- Rb2LaSbTe3S in Pm: rVV10 (remark: doubtful) harmonic mean of the directional hole effective masses 0.762 m_0
- trigonal Na2TeF6 in P-31m, P-31m ordered phase, 33% dissimilar pairs: PBEsol (remark: doubtful) harmonic mean of the directional hole effective masses 5.862 m_0
- orthorhombic Hf2SnGeO8 in Cmmm: r2SCAN+rVV10 harmonic mean of the directional hole effective masses 1.722 m_0
- orthorhombic CaGaF5 in Immm: r²SCAN (remark: doubtful) harmonic mean of the directional hole effective masses 7.001 m_0
- monoclinic oxygen in C2/m, under 1.5 GPa pressure: HSE06+D3(BJ) (remark: doubtful) harmonic mean of the directional hole effective masses 1.479 m_0
- monoclinic C3H6N6O5 in P21/c, under 1.5 GPa pressure: optB88-vdW (remark: doubtful) harmonic mean of the directional hole effective masses 7.062 m_0
- tetragonal Pb2TiSnO6 in P4/mmm: r²SCAN harmonic mean of the directional hole effective masses 0.516 m_0
- Be2Si2PAs3 in C2: r²SCAN harmonic mean of the directional hole effective masses 0.249 m_0, median optical transition energy 4.967 eV
- zinc gallate spinel: r²SCAN harmonic mean of the directional hole effective masses 1.601 m_0
- double perovskite barium zinc tungstate: AM05 (remark: doubtful) harmonic mean of the directional hole effective masses 0.830 m_0
- SnAt2 in P63mc: LDA harmonic mean of the directional hole effective masses 0.470 m_0
- LiTaS3 in Pnma: r²SCAN harmonic mean of the directional hole effective masses 0.926 m_0
- In2Al2PSb3 in P-4m2: PBEsol harmonic mean of the directional hole effective masses 0.101 m_0, GH 26.94 GPa, Hill Young's modulus EH 69.16 GPa, elastic tensor component C11 94.98 GPa, elastic tensor component C12 23.82 GPa
- tetragonal ordered CdSe0.2Te0.8 in I-4, [110]–[001] shear strain: +4.5%: LDA harmonic mean of the directional hole effective masses 0.119 m_0
- triclinic C4H12F4O2Se2Sn2 in P-1, under 1.5 GPa pressure: r2SCAN+D3(BJ) harmonic mean of the directional hole effective masses 1.951 m_0
- trigonal W3S2Se4 in P3m1: r2SCAN+rVV10 harmonic mean of the directional hole effective masses 0.876 m_0
- ZnTe in P-3m1: TASK harmonic mean of the directional hole effective masses 0.369 m_0; vs experiment: ZnTe (zinc blende, F-43m): hole mass = 0.6 m_e (single value)
- orthorhombic Sn3HfO8 in C222: HSE06 (remark: doubtful: two programs disagree under PBEsol) harmonic mean of the directional hole effective masses 2.381 m_0
- trigonal sulfur in P3221, +3% (11-20) biaxial strain: LDA (remark: doubtful: it relaxed to a cell whose proportions differ from the given one's by over 8%) harmonic mean of the directional hole effective masses 1.258 m_0, E_strained − E_unstrained 9.453 meV/atom, average in-plane normal stress (+ tensile, − compressive) 2.355 GPa
- monoclinic Mo3S3Se2Te in Cm: r2SCAN+D3(BJ) harmonic mean of the directional hole effective masses 0.915 m_0
- carbon dioxide-III: LDA harmonic mean of the directional hole effective masses 2.280 m_0
- triclinic Tl2AuI3Br2 in P-1: PBEsol (remark: doubtful: the gap is so narrow that the bands may be inverted) harmonic mean of the directional hole effective masses 0.164 m_0
- trigonal ZrSb2O6F2 in P-3m1: r2SCAN+D3(BJ) harmonic mean of the directional hole effective masses 2.680 m_0
- PbIn2SnO6 in R-3, at 6 GPa: PBEsol (remark: doubtful: two programs disagree under PBEsol) harmonic mean of the directional hole effective masses 1.403 m_0